DFT results

Q: What does PBEsol ΔSCF on r2SCAN+rVV10 geometries give for a Si atom (in C8H21N2Si; bonded to 2 H and 2 N, and to 2 W of the surface) of reacted SiH2(NEt2)2 (split into C8H21N2Si (on W) and H (on W)) on bare W(110) (coverage 0.67 per nm²) (remark: not checked against measurements; other products may be lower)?
A: The core-level Si 2p3/2 binding-energy shift (relative to Si bonded to 2 H and 2 N in gaseous SiH2(NEt2)2, after adding the adsorbate-free surface's work function) is -0.49 eV.